TlRuBa2O6 (Fm-3m) by optB88-vdW (remark: not the ground state; without LO-TO splitting) → highest phonon wavenumber at q = 0 (without LO–TO splitting) 677 cm-1
Sc3PdC (I4/mcm) by MACE-MPA-0 (machine-learned potential) (remark: without LO-TO splitting) → highest phonon wavenumber at q = 0 (without LO–TO splitting) 444 cm-1
Bi2AgAsS2 (I-4m2), at 1 GPa by DFT-LDA (remark: without LO-TO splitting) → highest phonon wavenumber at q = 0 (without LO–TO splitting) 258 cm-1
ZnCuNi2 (C2/m) by hybrid DFT (HSE06) (remark: doubtful; without LO-TO splitting) → highest phonon wavenumber at q = 0 (without LO–TO splitting) 268 cm-1